DFT results

| crystal | space group | case | method | remark | result | experimental value |
|---|---|---|---|---|---|---|
| CaCu3Ti4O12 | Im-3 | - | AM05+U | - | maximum atom-resolved spin moment 0.628 μ_B | ordered moment = 1 μB (perovskite-like, powder, for Cu, neutron diffraction) |
| ordered Al0.5Ga0.5Sb | #31 | - | GGA-PBE | - | longitudinal sound velocity vl (polycrystalline) 4.293 km s⁻¹; transverse acoustic velocity vT in polycrystalline form 2.494 km s⁻¹; Debye temperature ΘD from the average sound velocity 264.8 K | - |
| Al8AgCuNi6 | #65 | - | GGA-PBE | - | N(E) within ~0.4 eV of EF 0.320 states/eV per atom | - |
| Al2Ga3InN6 | #156 | substitutional S on the N site (next to 4 Al), 1-in-18 replacement | revPBE+D3(BJ) | - | computed electronic gap between occupied and empty levels 0.000 eV | - |
| GeSb2SeTe3 | #160 | substitutional P on the Se site, at a (0001) biaxial strain of -1.5% (ordered structure's axes), site fraction 1/4 | rVV10 | - | cell parameter a 4.225 angstrom; lattice parameter c 41.61 angstrom; mean dopant–neighbour distance over the 3 closest atoms 2.712 angstrom; relative change in volume per atom -0.842 % | - |
| ordered InSe0.75S0.25 | #156 | neutral antisite Se on the In sublattice (site 3 of 4), 32-atom simulation cell | PBE+D3 | doubtful: the moment doesn't fit the electron count, so bands are partly filled on this k-mesh | computed max. energy gap near EF 0.427 eV; computed electronic gap between occupied and empty levels 0.000 eV | - |
| In3Se2S | Cm | sheet, 1 layer | PBEsol+D3 | - | ΔHf -0.48 eV/atom | - |
| ordered GaAs0.6Sb0.4 | #8 | - | PET-MAD-S 1.6 (machine-learned potential) | - | ΔHf -0.34 eV/atom | - |
| ordered In0.5Ga0.25Al0.25N(11-20) | #156 | t_film = 5.1 Å | HSE06@PBE | - | computed band gap Eg 1.55 eV | - |
| sinoite (Si2N2O) | - | (110)-oriented surface, t_film = 9.4 Å | HSE06@PBE | - | computed lowest direct band-gap energy E_dir 5.386 eV | - |
| ordered In0.5Ga0.5AlO3 | #8 | - | MS2 | doubtful: it includes the strain energy of another functional's geometry | ΔHf -2.45 eV/atom | - |
| Mg2SSe | P4/mmm | (110) surface, 13.3 Å film | HSE06@PBE | - | VBM depth below vacuum 6.02 eV | - |
| InSbNi2O6 | #146 | substitutional Ti on the In site, 1-in-4 replacement | GGA-PBEsol | doubtful | net spin magnetic moment per cell 0.480 μ_B; maximum atom-resolved spin moment 1.384 μ_B | - |
| Al2Ru2TaTi | #25 | - | GGA-PBE | - | N(E) within ~0.4 eV of EF 0.527 states/eV per atom | - |
| Ga3PAs2 | #156 | substitutional Se on the P site, 1-in-4 replacement | PET-OMat-S+D3(BJ) (machine-learned potential) | - | substitution energy 0.11 eV | - |
| Hf3As2S3 | #189 | - | revPBE | - | ΔHf -1.04 eV/atom | - |